Calculated properties

[PET-OMat-S (machine-learned potential)] rock salt lithium bromide in Fm-3m, (001) face, thickness t = 16.2 Å: surface energy = 0.09 J m-2
[DFT-PBEsol] GaInN2 in P3m1, (11-20) face, thickness t = 6.7 Å: surface energy = 1.40 J m-2